[GGA-PBEsol] cesium silver rhodium chloride CsAg2RhCl6 (#148) (remark: doubtful): hole effective mass (harmonic mean over directions) = 2.220 m₀
[OFR2] intermetallic HfTi2Ru3 (#123): DOS near EF (about ±0.2 eV) = 0.229 states/eV per atom
[r²SCAN] magnesium selenide MgSe (#136): volume per atom = 27.3 Å³/atom
[MGGAC] intermetallic Ni5PdCu2 (#139): magnetic moment = 0.48 μB per atom